At the PBEsol level, the N<sub>O</sub> defect in cubic perovskite NbBaO<sub>3</sub> [Pm-3m, cubic] (sublattice concentration 1/24) (remark: doubtful) shows a substitution energy of 2.40 eV.
At the HSE03 level, the (110) surface of AuSrAs [I4<sub>1</sub>md, tetragonal] (6.2 Å thin film) shows an ionization potential of 3.86 eV.
According to r²SCAN, KLaS2 [R-3m] has a formation energy of -2.22 eV/atom.
According to AM05, the (10-10) surface of NiCoAs [P-62m, hexagonal] (20.8 Å thin film) has a work function of 4.50 eV.
According to PBEsol, the (110) surface of Y6AsN2S2 [C2/m] (5.3 Å film) has a surface energy of 1.21 J/m2.
According to r²SCAN+D3(BJ)-ATM, the (001) surface of NbVMo3 [Cmcm] (8.8 Å film) has a surface energy of 3.06 J/m2.
At the HSE06 level, the (11-20) surface of SnCuPdCo [P3m1, trigonal] (7.8 Å thin film) shows a magnetic moment of 0.48 μB/atom.
According to HSE06, Mg<sub>2</sub>SrP<sub>2</sub>O<sub>8</sub> [P-3, trigonal] has a calculated band gap of 6.68 eV.
At the r²SCAN level, SnGe [Pmma, orthorhombic] shows a volume of 28.9 Å³/atom.
At the r²SCAN+D3(BJ)-ATM level, the Re<sub>Zn</sub> defect in ilmenite-type SnZnO<sub>3</sub> (sublattice concentration 1/8) shows a substitution energy of 3.66 eV.
At the SevenNet-0 (machine-learned potential) level, the La<sub>Ba</sub> defect in Ga<sub>3</sub>Pt<sub>4</sub>Ba<sub>2</sub>Sb [C222, orthorhombic] (sublattice concentration 1/6) shows a substitution energy of -0.81 eV.
According to PBEsol, the neutral Vac<sub>Ag</sub> defect in AlAg<sub>2</sub>Pd<sub>2</sub> [I4/mmm, tetragonal] (25-site supercell, all Δμ = 0 relative to the elemental phases) has a formation energy of 1.12 eV.
At the TM level, the (11-20) surface of Rh<sub>2</sub>Ir<sub>7</sub> [P-31m, trigonal] (9.4 Å thin film) shows a work function of 5.24 eV.
At the HSE06 level, the (110) surface of WPd3Cu2 [P4/mmm] (3.9 Å film) shows a calculated band gap of 0.00 eV.
At the PBEsol+DMFT level, Co<sub>4</sub>Rh [R-3m, rhombohedral] shows a calculated band gap of 0.00 eV.
According to HSE06, the neutral O<sub>i</sub> defect in Bi<sub>2</sub>AuCa [P4/nmm, tetragonal] (32-site supercell, all Δμ = 0 relative to the elemental phases) (remark: doubtful: it includes the strain energy of another functional's geometry) has a formation energy of -1.58 eV.
According to PET-OMat-S (machine-learned potential), the Fe<sub>Ru</sub> defect in PtRuTa<sub>2</sub> [I4/mmm, tetragonal] (sublattice concentration 1/8) has a substitution energy of 0.70 eV.
According to PBEsol+DMFT, Fe2Si [P-3m1] has a largest lasting moment of a d shell in the paramagnet of 2.298 μB and a largest instantaneous moment of a d shell of 2.571 μB.
According to HSE06, the Al<sub>C</sub> defect in MgK<sub>2</sub>C<sub>2</sub>O<sub>6</sub> [R-3m, rhombohedral] (sublattice concentration 1/8) (remark: doubtful) has a net spin moment of the cell of 1 μB.
At the r²SCAN+rVV10 level, the neutral Ti<sub>Ta</sub> defect in Co<sub>2</sub>TaTi [P4/mmm, tetragonal] (32-atom simulation cell) shows a density of states within about 0.4 eV of the Fermi level of 0.758 states/eV per atom.
At the r²SCAN level, the Sr<sub>Ca</sub> defect in AlAu<sub>2</sub>Ca [R-3m, rhombohedral] (sublattice concentration 1/8) shows a density of states within about 0.4 eV of the Fermi level of 0.421 states/eV per atom.
At the PET-OMat-S (machine-learned potential) level, the Nb<sub>Ta</sub> defect in Co<sub>9</sub>MoWTa [R3m, rhombohedral] (sublattice concentration 1/4) shows a substitution energy of 0.32 eV.
At the HSE06 level, SrKBr<sub>3</sub> [Cmcm, orthorhombic] shows a calculated band gap of 5.50 eV.
At the r²SCAN+D3(BJ) level, Na<sub>5</sub>Cl<sub>4</sub>Br [C2/m, monoclinic] shows an electron effective mass of 0.39 m_e.